Calculated properties

When RbNbO(AsO4)Cl (space group P4/nmm) is calculated with r²SCAN, the conduction-band density-of-states effective mass is 8.7 mₑ, the electron effective density of states (Nc) at 300 K is 6.4e+20 per cm³, the energy difference between the first and second conduction bands is 0.00 eV, the hole eff. mass is 2.0 mₑ, the density-of-states mass m_d* for holes is 11 mₑ and the effective DOS N_v (T = 300 K) is 8.9e+20 per cm³.